MnMoP₂ [P6̄m2], pressurized to 3 GPa
functional: DFT-PBEsol
length of lattice vector a: 3.182 Å
cell length c: 11.75 Å
density: 6.858 g/cm³
average nearest-neighbour interatomic distance: 2.316 Å
average of the 6 shortest interatomic distances from the P site: 2.354 Å

Co₃Ni₄Cu [P3m1], (101̄0) in-plane biaxial strain of -2%
functional: EAM (force field)
volume: 11 Å³/atom

Ru₅PdGe₂Si [Amm2]
functional: DFT-PBE
computed bandgap energy: 0.0 eV

TiMoS3Se [P3m1], -1% uniaxial strain along [11-20]
functional: GFN1-xTB (tight binding)
remark: doubtful: it relaxed to a cell whose proportions differ from the given one's by over 8%
volume: 18 Å³/atom

La2NCl3 [Ibam], +0.5% biaxial strain in the (001) plane
functional: DFT-PBE
computed lowest direct band-gap energy E_dir: 3.387 eV

SbAl2BN4 [Cm], at 5 GPa
functional: DFT-PBE
computed bandgap energy: 0.0 eV

BaCdPF [P4/nmm], (001) in-plane biaxial strain of +1.5%
functional: DFT (LDA)
strain energy: 2.813 meV per atom
⟨σ∥⟩ (tension positive): 1.510 GPa

SnGeTeSe [P1]
functional: WC
computed bandgap energy: 0.2 eV